Simulation summary

orthorhombic BaSmAuTe3 [Cmcm] by r2SCAN+rVV10 shifted to the HSE06 gap (remark: 4f levels left out) → calculated offset of the absorption onset above the band gap 0.67 eV, absorption threshold for vertical transitions at α = 10 μm⁻¹ 2.63 eV, α_dir(589 nm) 3.7 per μm, ideal solar cell efficiency η (thickness L = 0.5 μm, direct absorption) 18.9 %
orthorhombic Sr3Pd2Al3 [Pnma] by DFT (r2SCAN) → resistivity × MFP, worst axis 40.1 ×10⁻¹⁶ Ω m²
hexagonal tungsten sulfide selenide [P-6m2] by r2SCAN+rVV10 → energy separation ΔE to the next valence band 0.49 eV
orthorhombic RuGa2 [Fddd] by r2SCAN shifted to the HSE06 gap → refractive index n along [100] at λ = 589 nm 5.58, refractive index along the b axis at 589 nm 4.79, index of refraction along c at a wavelength of 589 nm 5.08
Ca2RhIr3 [R-3m] by DFT (r2SCAN) → magnitude of the spin contribution to the iridium magnetic moment in the presence of SOC 0.00 μ_B
hexagonal ordered Sr0.5Ca0.5Ni2Sn [P-6m2] by DFT (r2SCAN) → Sr 4d projected DOS at the Fermi level (states/eV per Sr atom) 0.29, Ca 3d projected DOS at the Fermi level (states/eV per Ca atom) 0.20, Ni 3d projected DOS at the Fermi level (states/eV per Ni atom) 0.62, Sn 5s projected DOS at the Fermi level (states/eV per Sn atom) 0.023, Sn 5p projected DOS at the Fermi level (states/eV per Sn atom) 0.45
trigonal Cs3Fe2Cl9 [P-3m1] by r2SCAN+U+rVV10 → band-gap shift per unit pressure -9.3 meV/GPa, calculated volume deformation potential of the band gap aV 0.20 eV, slope of ln(magnetic moment) vs. ln(volume) 0.04, bulk modulus B 21.2 GPa
tetragonal Mg5Rh2Ir [I4/mmm] by DFT (r2SCAN) → real part of the dielectric function at 633 nm -8.8, ε″(633 nm) 20
Sc3CoIr2 [Cmmm] by DFT (r2SCAN) → saturation magnetisation μ_0M_s 0.036 T, Fermi-level spin polarization 24 %
ErMg2 Laves phase by DFT (r2SCAN) → absorption cross section per particle volume (C_abs/V) for a small sphere immersed in water, 400 to 700 nm 23 μm²/μm³, absorption cross section per particle volume (C_abs/V) for a small sphere immersed in water, 700 to 1350 nm 5.3 μm²/μm³
monoclinic Ba3Ag8In3 [C2/m] by DFT (r2SCAN) → elastic stiffness C11 70.7 GPa, elastic stiffness C12 41.7 GPa, elastic stiffness C13 31.7 GPa, elastic stiffness C22 69.6 GPa, elastic stiffness C23 40.8 GPa, elastic stiffness C33 58.4 GPa
RuOCl2 [Immm] by r2SCAN+rVV10 → electron effective mass 0.48 m_e
trigonal Nb7S8 [P3m1] by DFT (r2SCAN) → mean Bader effective charge QB of Nb 1.35 e, mean Bader effective charge QB of S -1.18 e
orthorhombic LaIn4 [Imma] by DFT (r2SCAN) → free-carrier plasma frequency 3.84 eV, root-mean-square Fermi velocity 5.77 ×10⁵ m/s, product of electrical resistivity ρ and carrier mean free path λ 21.1 ×10⁻¹⁶ Ω m², minimum plasma frequency 3.55 eV, maximum plasma frequency 4.30 eV, resistivity scaling figure of merit ρλ for the best axis 17.4 ×10⁻¹⁶ Ω m²
monoclinic KAlTe2 [C2/c] by r2SCAN+rVV10 → electron effective mass at 8° from the a axis 0.39 m_e, me*[010] 0.42 m_e, effective mass of electrons at an angle of 8° to the normal of the ab plane 2.0 m_e
V4AuC3 [P63/mmc] by DFT (r2SCAN) → unscreened Drude ħω_p 2.90 eV, lowest bare plasma energy over all polarisations 2.04 eV, ħω of the lowest plasmon 12.36 eV, plasmonic FOM (−Re ε/Im ε) at 633 nm 0.38, solar-weighted absorptance of an optically thick sample 38 %, daylight transmittance of a 10 nm film 23 %